Q: What does DFT-r2SCAN give for MgFe2O3 in #71 (remark: doubtful: the run may have ended in a false, metastable or unconverged electronic or spin state)?
A: The E_f is -1.80 eV/atom.

Task: estimate the DFT-PBEsol result for KCaBN2 in I-4m2.
Answer: volumetric mass density 1.942 g/cm3, average nearest-neighbor distance ⟨dNN⟩ 1.825 angstrom, cell parameter a 4.752 angstrom, unit cell dimension c 8.933 angstrom and mean distance between the potassium site and the 4 closest atoms 2.534 angstrom

Q: What does DFT (LDA) give for MgSnO2 in #107 (ε_biax = +1% in the (100) plane)?
A: The average volume per atom is 16.6 Å³/atom.

Task: estimate the SevenNet-l3i5 (machine-learned potential) result for B4N2PAs in #160 (under uniaxial strain of +1.6% in the [11-20] direction) (remark: without LO-TO splitting).
Answer: highest phonon wavenumber at q = 0 (without LO–TO splitting) 1087 1/cm

Q: What does MACE-MPA-0 (machine-learned potential) give for MoFe3Si2 in P4/mmm?
A: The compression modulus is 226 GPa.

Q: What does DFT-r2SCAN give for Ti3C2 in #167 (in the unit cell of Mo3C2)?
A: The average nearest-neighbor distance ⟨dNN⟩ is 2.107 angstrom and the mean distance between the titanium site and the 4 closest atoms is 2.127 angstrom.

Q: What does DFT-HSE06 give for Ga5P2As2Sb in #160?
A: The calculated lowest direct bandgap is 0.518 eV and the hole effective mass (harmonic mean over directions) is 0.188 m_0.

Q: What does DFT-r2SCAN give for La3SnO in Pm-3m?
A: The cell parameter a is 5.060 angstrom, the volumetric mass density is 7.066 g/cm3 and the average nearest-neighbor distance ⟨dNN⟩ is 2.740 angstrom.

Q: What does AK13 give for SrCaMgTe3 in #15?
A: The mean high-frequency relative permittivity is 5.529 and the directionally averaged long-wavelength refractive index is 2.352.

Q: What does DFT-HSE06 give for Zn2SSe in Cm?
A: The volumetric mass density is 4.660 g/cm3, the average nearest-neighbor distance ⟨dNN⟩ is 2.383 angstrom, the cell parameter a is 14.57 angstrom, the unit-cell parameter b is 3.930 angstrom, the unit cell dimension c is 6.806 angstrom and the lattice angle β of the conventional cell is 117.8 deg.

Q: What does DFT-r2SCAN give for ZrV2B6 in P6/mmm?
A: The average volume per atom is 8.7 Å³/atom.

Q: What does DFT-HSE06 give for Zr8Si3Ge in #89?
A: The average volume per atom is 19.4 Å³/atom.

Task: estimate the DFT-PBEsol result for Sn3SiO8 in #148.
Answer: frequency of the lowest Γ-point optical mode (negative values denote imaginary frequencies) 87.71 1/cm, mean high-frequency relative permittivity 5.267 and directionally averaged long-wavelength refractive index 2.295

Task: estimate the DFT-PBEsol result for ZnRuGa in Pmmm.
Answer: Voigt-Reuss-Hill Poisson ratio ν_VRH 0.301, polycrystalline longitudinal sound velocity 5.277 km/s, polycrystalline transverse sound velocity 2.813 km/s and Debye temperature ΘD from the average sound velocity 367.8 K

Q: What does r2SCAN-L give for BaAgS2 in P4/mmm?
A: The average volume per atom is 26.1 Å³/atom.

Q: What does SevenNet-l3i5 (machine-learned potential) give for LaTiNi2Zn in I-4m2?
A: The Hill-averaged shear modulus GH is 19.60 GPa, the VRH Young's modulus is 55.51 GPa, the c11 is 127.5 GPa, the c12 is 111.6 GPa, the c13 is 94.26 GPa and the c33 is 139.4 GPa.

Task: estimate the OFR2 result for La6Te4SO in C2/m (at 8 GPa) (remark: doubtful: the cell isn't fully relaxed).
Answer: average volume per atom 25.9 Å³/atom

Task: estimate the r2SCAN+rVV10 result for LaNiAl3 in #107.
Answer: E_f -0.56 eV/atom

Q: What does PBEsol+D3(BJ) give for H5NBr2 in #44?
A: The electron band mass is 0.36 m_0.

Task: estimate the PET-MAD-S 1.6+D3(BJ) (machine-learned potential) result for BaPBiO6 in P312.
Answer: Hill-averaged shear modulus GH 41.73 GPa, VRH Young's modulus 110.4 GPa, c11 212.0 GPa, c12 108.9 GPa, c13 56.24 GPa and c33 125.4 GPa

Q: What does PET-OMat-S (machine-learned potential) give for chalcopyrite CdSiSb2?
A: The average volume per atom is 31.3 Å³/atom.

Task: estimate the DFT-r2SCAN result for SrAuZn2Sn in #44.
Answer: average volume per atom 22.4 Å³/atom

Task: estimate the PBEsol+D4 result for Al2GaBAs4 in Pmm2 (remark: doubtful).
Answer: total (electronic + ionic) dielectric constant 13.1

Q: What does DFT-r2SCAN give for CuAlSnTe4 in #82 (remark: without LO-TO splitting)?
A: The highest phonon wavenumber at q = 0 (without LO–TO splitting) is 300 1/cm.

Task: estimate the DFT (LDA) result for Zn4GeSe5 in #79.
Answer: hole effective mass (harmonic mean over directions) 0.463 m_0

Task: estimate the r2SCAN+rVV10+SOC result for PdPtBr6 in R-3.
Answer: average volume per atom 24.9 Å³/atom

Q: What does PET-MAD-S 1.6 (machine-learned potential) give for chalcopyrite BeSiN2 (ε_biax = -1% in the (110) plane)?
A: The mean κ_lat (T = 300 K) is 175.9 W/(m·K), the lattice thermal conductivity perpendicular to the c axis at 300 K is 168.6 W/(m·K), the lattice thermal conductivity κL along c at 300 K is 190.5 W/(m·K) and the mean κ_lat of the monoisotopic crystal at T = 300 K is 184.0 W/(m·K).

Q: What does DFT-HSE06 give for HfNbVN3 in P312?
A: The net spin moment is 0.17 μ_B/atom.

Task: estimate the HISS result for Pd4ZnCuAl2 in #65.
Answer: average volume per atom 13.8 Å³/atom

Q: What does DFT-r2SCAN give for NaLi2BiI6 in R3 (+3% biaxial strain in the (0001) plane)?
A: The frequency of the lowest Γ-point optical mode (negative values denote imaginary frequencies) is 33.39 1/cm, the mean high-frequency relative permittivity is 4.447, the directionally averaged long-wavelength refractive index is 2.109 and the double refraction (ne − no) is -0.021.

Q: What does DFT-r2SCAN give for ZrTiAu in #107?
A: The ⟨vF⟩ is 3.608 10⁵ m/s, the Drude plasma energy ħω_p averaged over directions is 3.310 eV, the intraband plasma frequency ωp (E ∥ ab) is 3.501 eV, the c-axis unscreened plasma energy is 2.891 eV, the orientation-averaged ρλ product is 21.06 10⁻¹⁶ Ω m² and the resistivity–mean free path product in the basal plane is 19.18 10⁻¹⁶ Ω m².

Task: estimate the PET-OMAD-S (machine-learned potential) result for rammelsbergite (NiAs2).
Answer: compression modulus 120 GPa